Relaxed structures from a DFT study of SiH(CH3)3 adsorbed on Mo(110) precovered with 4.5 N(CH3)2 per nm²

They can include metastable forms and reference structures, such as a clean host or a free molecule. Learned potentials proposed many of the starting structures, and made any amorphous part.

A slab (C13H40Mo64N5Si), relaxed in rev-vdW-DF2 with the first 32 atoms held:
123
Lattice="10.9074 0 0 -3.6358 10.2836 0 0 0 27.5" pbc="T T F"
Mo 0 0 6
Mo 2.727 0 6
Mo 5.454 0 6
Mo 8.181 0 6
Mo -0.909 2.571 6
Mo 1.818 2.571 6
Mo 4.545 2.571 6
Mo 7.272 2.571 6
Mo -1.818 5.142 6
Mo 0.909 5.142 6
Mo 3.636 5.142 6
Mo 6.363 5.142 6
Mo -2.727 7.713 6
Mo 0 7.713 6
Mo 2.727 7.713 6
Mo 5.454 7.713 6
Mo 0.909 1.285 8.226
Mo 3.636 1.285 8.226
Mo 6.363 1.285 8.226
Mo 9.089 1.285 8.226
Mo 0 3.856 8.226
Mo 2.727 3.856 8.226
Mo 5.454 3.856 8.226
Mo 8.181 3.856 8.226
Mo -0.909 6.427 8.226
Mo 1.818 6.427 8.226
Mo 4.545 6.427 8.226
Mo 7.272 6.427 8.226
Mo -1.818 8.998 8.226
Mo 0.909 8.998 8.226
Mo 3.636 8.998 8.226
Mo 6.363 8.998 8.226
Mo 0.888 5.155 10.44
Mo -2.707 7.7 10.446
Mo 0.02 7.7 10.434
Mo 4.54 10.276 10.444
Mo 2.739 0.007 10.472
Mo 5.442 0.01 10.472
Mo 10.901 0.01 10.462
Mo -0.897 2.553 10.46
Mo 1.84 2.565 10.451
Mo 4.544 2.572 10.45
Mo 7.29 2.561 10.452
Mo 3.619 5.164 10.489
Mo 6.33 5.175 10.489
Mo 9.057 5.167 10.469
Mo 2.727 7.701 10.491
Mo 5.486 7.672 10.502
Mo 8.197 3.836 12.54
Mo 0.002 3.879 12.525
Mo 5.431 3.858 12.549
Mo 6.353 8.946 12.548
Mo -1.83 8.966 12.52
Mo 6.446 1.286 12.554
Mo 2.728 3.811 12.558
Mo 3.678 9 12.55
Mo 0.904 1.207 12.675
Mo 3.597 1.303 12.678
Mo 9.134 1.353 12.701
Mo -0.903 6.377 12.667
Mo 1.764 6.521 12.66
Mo 0.932 9.102 12.701
Mo 4.473 6.39 12.923
Mo 7.247 6.411 12.918
N 4.284 0.289 14.487
N -0.392 1.302 14.455
H 6.23 3.835 14.498
N -2.051 6.49 14.505
N 2.833 6.46 14.534
H 6.429 0.695 14.591
N 5.843 5.983 14.582
H -0.051 3.403 14.747
H -2.097 8.613 14.691
H 6.718 9.489 14.796
H 2.737 4.338 14.865
H 3.062 8.55 14.903
H 8.778 4.418 14.984
H 2.251 0.101 15.069
C 5.482 0.745 15.196
C 5.853 4.644 15.19
C -0.213 2.469 15.325
C -1.823 7.71 15.275
H 5.521 7.936 15.344
C 10.35 0.159 15.357
C 2.537 5.301 15.385
C 2.629 7.648 15.379
C 3.231 0.303 15.517
C -1.87 5.384 15.451
H 5.353 1.769 15.593
H 4.871 4.359 15.595
H -0.766 7.793 15.586
H 1.551 7.844 15.551
H 1.473 5.298 15.693
C 5.739 6.925 15.708
H -0.82 5.322 15.799
H 9.396 0.228 15.914
H 3.177 1.301 15.998
H 0.678 2.339 15.973
H 9.815 2.638 15.974
H 6.585 4.584 16.015
H 0.265 0.097 16.101
H 5.714 0.079 16.054
H -2.454 7.762 16.187
H 3.151 5.304 16.309
H 8.404 5.527 16.349
H 6.673 6.941 16.296
H -0.196 9.844 16.315
H 4.932 6.62 16.397
H 3.111 7.53 16.368
H 7.649 2.192 16.701
H 4.305 9.424 17.35
C 7.499 2.389 17.775
H 6.413 2.398 17.963
H 7.885 3.398 17.988
C 4.109 9.659 18.407
H 9.831 1.169 18.605
H 3.023 9.57 18.573
Si 8.352 1.101 18.848
H 4.607 8.891 19.018
C 8.021 1.461 20.663
H 6.943 1.415 20.881
H 8.378 2.463 20.942
H 8.526 0.732 21.315

A slab (C13H40Mo64N5Si), relaxed in rev-vdW-DF2 with the first 32 atoms held:
123
Lattice="10.9074 0 0 -3.6358 10.2836 0 0 0 27.5" pbc="T T F"
Mo 0 0 6
Mo 2.727 0 6
Mo 5.454 0 6
Mo 8.181 0 6
Mo -0.909 2.571 6
Mo 1.818 2.571 6
Mo 4.545 2.571 6
Mo 7.272 2.571 6
Mo -1.818 5.142 6
Mo 0.909 5.142 6
Mo 3.636 5.142 6
Mo 6.363 5.142 6
Mo -2.727 7.713 6
Mo 0 7.713 6
Mo 2.727 7.713 6
Mo 5.454 7.713 6
Mo 0.909 1.285 8.226
Mo 3.636 1.285 8.226
Mo 6.363 1.285 8.226
Mo 9.089 1.285 8.226
Mo 0 3.856 8.226
Mo 2.727 3.856 8.226
Mo 5.454 3.856 8.226
Mo 8.181 3.856 8.226
Mo -0.909 6.427 8.226
Mo 1.818 6.427 8.226
Mo 4.545 6.427 8.226
Mo 7.272 6.427 8.226
Mo -1.818 8.998 8.226
Mo 0.909 8.998 8.226
Mo 3.636 8.998 8.226
Mo 6.363 8.998 8.226
Mo 2.706 0.013 10.44
Mo -0.888 2.559 10.446
Mo 1.839 2.558 10.435
Mo 6.358 5.134 10.444
Mo 2.725 7.714 10.449
Mo 5.436 0.022 10.489
Mo 8.148 0.033 10.489
Mo 10.876 0.025 10.47
Mo 7.304 2.53 10.502
Mo 4.545 2.559 10.491
Mo 0.92 5.149 10.473
Mo 3.624 5.152 10.472
Mo 9.083 5.152 10.463
Mo -2.715 7.694 10.461
Mo 0.022 7.707 10.452
Mo 5.472 7.702 10.451
Mo -0.013 3.823 12.521
Mo 8.172 3.805 12.548
Mo 5.497 3.858 12.55
Mo -1.814 9.021 12.527
Mo 3.61 9 12.548
Mo 6.381 8.977 12.539
Mo 4.627 6.428 12.552
Mo 0.909 8.953 12.559
Mo 0.916 1.234 12.668
Mo 3.585 1.381 12.663
Mo 2.747 3.959 12.699
Mo -0.917 6.348 12.679
Mo 1.778 6.444 12.677
Mo 7.316 6.494 12.702
Mo 6.293 1.25 12.921
Mo 9.067 1.27 12.914
N -0.234 1.34 14.505
N 4.661 1.342 14.538
N 2.465 5.425 14.483
N -2.219 6.44 14.462
H 4.425 8.973 14.477
N 7.664 0.838 14.575
H 4.609 5.828 14.589
H -0.288 3.462 14.698
H 8.507 4.346 14.808
H -1.868 8.54 14.75
H 4.894 3.437 14.876
H 0.913 9.509 14.889
H 6.958 9.55 14.972
H 0.431 5.228 15.061
C 3.661 5.885 15.192
C 4.032 9.778 15.169
C -0.007 2.559 15.279
C -2.039 7.609 15.329
C -0.059 0.23 15.447
C 4.363 0.193 15.404
C 4.469 2.541 15.37
H 7.349 2.784 15.358
C 8.522 5.299 15.369
C 1.408 5.44 15.511
H 1.051 2.645 15.584
H 3.394 2.737 15.557
H 3.533 6.91 15.581
H 3.043 9.49 15.555
H 3.302 0.201 15.72
C 7.566 1.769 15.711
H 0.991 0.166 15.798
H 7.578 5.378 15.942
H 1.345 6.44 15.984
H -1.151 7.477 15.981
H 7.985 7.783 15.971
H 4.751 9.714 16.006
H -1.548 5.228 16.095
H 3.891 5.224 16.056
H -0.634 2.603 16.194
H 4.984 0.201 16.324
H 10.212 0.366 16.344
H 8.501 1.775 16.297
H 1.62 4.705 16.315
H 6.763 1.457 16.401
H 4.97 2.441 16.353
H 5.607 7.504 16.782
H 2.526 8.239 17.438
C 5.71 7.311 17.861
H 5.5 6.242 18.029
H 6.761 7.49 18.135
C 2.758 8.036 18.494
H 4.852 9.83 18.586
H 2.512 6.981 18.692
Si 4.563 8.388 18.893
H 2.09 8.659 19.109
C 4.885 8.086 20.72
H 4.684 7.036 20.984
H 5.93 8.304 20.983
H 4.242 8.719 21.35

A slab (C13H40Mo64N5Si), relaxed in rev-vdW-DF2 with the first 32 atoms held:
123
Lattice="10.9074 0 0 -3.6358 10.2836 0 0 0 27.5" pbc="T T F"
Mo 0 0 6
Mo 2.727 0 6
Mo 5.454 0 6
Mo 8.181 0 6
Mo -0.909 2.571 6
Mo 1.818 2.571 6
Mo 4.545 2.571 6
Mo 7.272 2.571 6
Mo -1.818 5.142 6
Mo 0.909 5.142 6
Mo 3.636 5.142 6
Mo 6.363 5.142 6
Mo -2.727 7.713 6
Mo 0 7.713 6
Mo 2.727 7.713 6
Mo 5.454 7.713 6
Mo 0.909 1.285 8.226
Mo 3.636 1.285 8.226
Mo 6.363 1.285 8.226
Mo 9.089 1.285 8.226
Mo 0 3.856 8.226
Mo 2.727 3.856 8.226
Mo 5.454 3.856 8.226
Mo 8.181 3.856 8.226
Mo -0.909 6.427 8.226
Mo 1.818 6.427 8.226
Mo 4.545 6.427 8.226
Mo 7.272 6.427 8.226
Mo -1.818 8.998 8.226
Mo 0.909 8.998 8.226
Mo 3.636 8.998 8.226
Mo 6.363 8.998 8.226
Mo 2.706 0.013 10.44
Mo -0.888 2.559 10.446
Mo 1.839 2.558 10.435
Mo 6.358 5.134 10.444
Mo 2.725 7.714 10.449
Mo 5.436 0.022 10.489
Mo 8.148 0.033 10.488
Mo 10.876 0.025 10.47
Mo 7.304 2.53 10.502
Mo 4.545 2.559 10.492
Mo 0.92 5.149 10.473
Mo 3.624 5.152 10.472
Mo 9.083 5.152 10.463
Mo -2.715 7.694 10.461
Mo 0.022 7.708 10.452
Mo 5.472 7.702 10.451
Mo -0.013 3.824 12.521
Mo 8.172 3.805 12.548
Mo 5.496 3.858 12.55
Mo -1.814 9.021 12.527
Mo 3.61 9 12.546
Mo 6.38 8.977 12.538
Mo 4.627 6.428 12.553
Mo 0.908 8.953 12.559
Mo 0.916 1.235 12.667
Mo 3.585 1.38 12.664
Mo 2.748 3.96 12.7
Mo -0.917 6.348 12.68
Mo 1.778 6.445 12.677
Mo 7.315 6.493 12.702
Mo 6.293 1.249 12.921
Mo 9.068 1.268 12.915
N -0.231 1.346 14.506
N 4.662 1.34 14.538
N 2.465 5.429 14.483
N -2.221 6.438 14.462
H 4.407 8.969 14.485
N 7.665 0.838 14.577
H 4.61 5.834 14.591
H -0.29 3.467 14.694
H 8.509 4.343 14.805
H -1.875 8.537 14.754
H 4.889 3.436 14.877
H 0.922 9.507 14.889
H 6.965 9.557 14.98
H 0.43 5.233 15.058
C 3.662 5.885 15.194
C 4.038 9.782 15.178
C -0.002 2.566 15.275
H 7.339 2.787 15.347
C -2.046 7.606 15.331
C -0.048 0.239 15.449
C 4.366 0.19 15.403
C 4.468 2.538 15.371
C 8.521 5.295 15.367
C 1.407 5.447 15.509
H 1.057 2.656 15.575
H 3.393 2.731 15.56
H 3.533 6.908 15.59
H 3.057 9.501 15.591
H 3.304 0.193 15.716
C 7.567 1.776 15.706
H 1.004 0.176 15.794
H 7.576 5.372 15.939
H 1.343 6.449 15.978
H -1.159 7.474 15.986
H 7.976 7.776 15.972
H 4.778 9.717 15.997
H -1.551 5.225 16.094
H 3.891 5.22 16.054
H -0.624 2.612 16.194
H 4.984 0.2 16.325
H 8.508 1.798 16.283
H 1.617 4.715 16.316
H 10.231 0.38 16.352
H 6.77 1.464 16.403
H 4.97 2.438 16.354
H 5.61 7.661 16.884
H 2.54 8.3 17.575
H 5.526 6.169 17.846
C 5.704 7.255 17.904
H 6.745 7.404 18.23
H 8.346 0.153 18.297
H 2.475 6.763 18.466
C 2.724 7.831 18.555
Si 4.507 8.079 19.101
H 2.026 8.281 19.277
C 4.886 9.916 19.25
H 5.934 10.087 19.539
H 7.884 0.107 20.011
H 4.685 7.444 20.449

A slab (C13H40Mo64N5Si), relaxed in rev-vdW-DF2 with the first 32 atoms held:
123
Lattice="10.9074 0 0 -3.6358 10.2836 0 0 0 27.5" pbc="T T F"
Mo 0 0 6
Mo 2.727 0 6
Mo 5.454 0 6
Mo 8.181 0 6
Mo -0.909 2.571 6
Mo 1.818 2.571 6
Mo 4.545 2.571 6
Mo 7.272 2.571 6
Mo -1.818 5.142 6
Mo 0.909 5.142 6
Mo 3.636 5.142 6
Mo 6.363 5.142 6
Mo -2.727 7.713 6
Mo 0 7.713 6
Mo 2.727 7.713 6
Mo 5.454 7.713 6
Mo 0.909 1.285 8.226
Mo 3.636 1.285 8.226
Mo 6.363 1.285 8.226
Mo 9.089 1.285 8.226
Mo 0 3.856 8.226
Mo 2.727 3.856 8.226
Mo 5.454 3.856 8.226
Mo 8.181 3.856 8.226
Mo -0.909 6.427 8.226
Mo 1.818 6.427 8.226
Mo 4.545 6.427 8.226
Mo 7.272 6.427 8.226
Mo -1.818 8.998 8.226
Mo 0.909 8.998 8.226
Mo 3.636 8.998 8.226
Mo 6.363 8.998 8.226
Mo 2.706 0.013 10.44
Mo -0.888 2.559 10.445
Mo 1.839 2.558 10.435
Mo 6.358 5.134 10.444
Mo 5.436 0.022 10.489
Mo 8.148 0.033 10.489
Mo 10.875 0.025 10.469
Mo 7.303 2.53 10.502
Mo 4.545 2.558 10.492
Mo 0.92 5.149 10.472
Mo 3.624 5.152 10.472
Mo 9.083 5.152 10.462
Mo -2.715 7.694 10.461
Mo 0.022 7.707 10.451
Mo 2.725 7.714 10.45
Mo 5.472 7.703 10.451
Mo -0.013 3.824 12.521
Mo 8.171 3.803 12.547
Mo 5.496 3.857 12.55
Mo -1.814 9.021 12.526
Mo 3.611 9 12.548
Mo 6.38 8.977 12.538
Mo 4.627 6.428 12.553
Mo 0.909 8.953 12.559
Mo 0.916 1.236 12.665
Mo 3.585 1.381 12.664
Mo 2.748 3.961 12.7
Mo -0.916 6.347 12.678
Mo 1.778 6.445 12.678
Mo 7.315 6.493 12.7
Mo 6.294 1.247 12.925
Mo 9.065 1.269 12.916
N 4.661 1.34 14.539
N -0.232 1.353 14.5
N 2.469 5.433 14.485
N -2.219 6.433 14.459
H 4.416 8.967 14.494
N 7.665 0.833 14.583
H 4.615 5.844 14.586
H -0.284 3.476 14.69
H 8.513 4.337 14.802
H -1.872 8.532 14.754
H 4.89 3.436 14.877
H 0.913 9.508 14.887
H 6.969 9.565 14.974
H 0.437 5.245 15.071
C 3.668 5.893 15.191
C 4.04 9.776 15.187
C -0.005 2.572 15.271
C -2.047 7.599 15.329
C -0.046 0.247 15.443
C 4.362 0.19 15.403
C 4.468 2.539 15.371
H 7.35 2.783 15.356
C 8.522 5.29 15.363
C 1.417 5.447 15.518
H 1.053 2.657 15.577
H 3.393 2.734 15.559
H 3.538 6.916 15.587
H 3.057 9.49 15.593
H 3.3 0.198 15.717
C 7.568 1.77 15.713
H 1.009 0.188 15.781
H 7.574 5.364 15.931
H 1.363 6.446 15.997
H -1.166 7.466 15.991
H 7.971 7.769 15.964
H 4.771 9.717 16.014
H -1.552 5.221 16.094
H 3.905 5.229 16.05
H -0.633 2.619 16.185
H 4.981 0.197 16.323
H 10.235 0.388 16.346
H 8.505 1.78 16.298
H 1.628 4.706 16.316
H 6.766 1.462 16.406
H 4.969 2.439 16.354
H 5.859 7.604 16.788
C 5.662 7.36 17.843
H -2.461 9.258 17.889
H 4.576 7.218 17.954
H 6.149 6.395 18.058
H 5.615 9.992 18.663
C -2.764 8.91 18.887
Si 6.28 8.693 19.019
H -2.244 7.959 19.082
H -2.403 9.647 19.621
C 5.812 8.241 20.783
H 4.723 8.125 20.89
H 6.281 7.29 21.079
H 6.139 9.013 21.495
